Computed values

clean (110)-oriented InP surface, surface In atom (bonded to 3 P, and to S of the adsorbate; 0.2 Å below the adsorbate-free surface's top heavy atom) beside the adsorbed product of the step H2S → SH* + H* (H2S dissociates at a bond to H), surface coverage 0.68 nm⁻²; HSE06 ΔSCF on r2SCAN+rVV10 geometries (remark: its lab check passed, but had no case like this; its calibration, in a metal, may not carry over; the product may have lower forms); core-level In 3d5/2 binding energy (from the vacuum level of the adsorbate-free surface, calibrated to one measured line) 449.04 eV
the aqueous cleavage of the Si-Si bond of SiH(SiH3)2-SiH3 (a cluster model of silicon) by OH⁻, 6 further explicit waters, etchant at 1 mol/L, associative path; r2SCAN-D4/SMD//B3LYP-D4 (remark: this method missed its lab check); Gibbs energy of the product complex relative to the separated reactants (25 °C) -53.1 kJ/mol
clean Si(100)-p(2×2) buckled-dimer surface after addition of 0.8 HBr per nm², recoil ejection of SiH from the surface, SiH recoiling as a unit along the outward normal, bound to the surface by 3 Si–Si bonds, its Si initially 2.02 Å below the uppermost atom, 1.18 nm² supercell at 0 K; r2SCAN; mean length of its Si-Si bonds to the surface (before the kick) 2.38 Å; Si-H bond length within the group (before the kick) 1.49 Å; total Bader charge of the group (before the kick) 0.16 e
bare hexagonal La2O3(0001), ordered monolayer of the phosphonic acid C10H6F17O3P (R-PO(OH)2 → RPO3H* + H*, R = 1H,1H,2H,2H-perfluorodecyl, H* on a surface anion), 2.99 molecules per nm², 2 per cell; optB88-vdW on rev-vdW-DF2 geometries (remark: this kind of calculation missed its lab check; such changes were mostly too negative; protons moved, so the layer isn't quite the equation's product; includes a rearrangement of the surface); change in work function on coating (the step in the vacuum level, with no band bending) 1.21 eV
gallium nitride (GaN), (Be(i) + Fe(Ga)) complex, charge +2, Cs symmetry, local vibrational mode: the highest of 5; HSE06 at r2SCAN's lattice; harmonic wavenumber 860 cm-1
Ge4SeS3 [P-1], Ni on Ge's site, an ordered alloy, on the 2i site with 3 S neighbours at a mean 2.44 Å; r2SCAN+rVV10; unpaired electrons (charge 0) 2; unpaired electrons (charge -1) 1; unpaired electrons (charge -2) 0.0; local moment on the Ni atom (charge 0, in its PAW sphere) 1.29 μB; local moment on the Ni atom (charge -1, in its PAW sphere) 0.78 μB
amorphous In-Ga oxide (In:Ga = 1:1), In atom (neighbours O at 2.02, 2.08, 2.23 and 2.24 Å; H at 1.79 Å; nearest metal Ga at 2.89 Å; 1.79 Å from the defect) at an O vacancy holding two H (charge +2; as one H on metal and a hydroxyl; the missing O was bonded to 3 In and 1 Ga; nearest metals In at 2.0 Å, In at 2.2 Å, Ga at 2.4 Å, In at 2.8 Å and In at 3.8 Å); LAK on r2SCAN geometries (remark: such values missed their lab check, which had only other elements; a learned potential made the glass); quadrupole coupling C_Q of ¹¹⁵In 225 MHz; field-gradient asymmetry η 0.56
wurtzite ZnO [P63mc], Na on Zn's site next to S on O's site, charge 0, spin 1/2, about C3v symmetry, nucleus: Zn with 4 O at 1.94 to 2.01 Å, 5.04 Å from the atom with the most spin, mean of 3 alike; r2SCAN on HSE06 geometries (remark: this charge is never the stable one); quadrupole coupling eQVzz/h of ⁶⁷Zn 4.64 MHz; net spin on the atom (in its Voronoi cell) 0.006 electrons